According to r²SCAN molecular dynamics, a recoiling Al atom in aluminum nitride in #186 (WZ, 4 bonds to N, 192-atom cell, 0 K, knock-on ≈3° off an antibonding direction (away from the bond partner), 67° from head-on with a bonded atom, 72° from c, impact parameter b = 1.3 Å to Al 4.2 Å ahead) has a maximum displacement of the primary knock-on atom after a recoil of 11.9 eV of 2.08 Å, a maximum displacement of the primary knock-on atom after a recoil of 14.3 eV of 2.27 Å, a maximum displacement of the primary knock-on atom after a recoil of 17.2 eV of 2.47 Å, a maximum displacement of the primary knock-on atom after a recoil of 20.6 eV of 2.67 Å, a maximum displacement of the primary knock-on atom after a recoil of 24.8 eV of 2.91 Å and a maximum displacement of the primary knock-on atom after a recoil of 27.1 eV of 3.06 Å.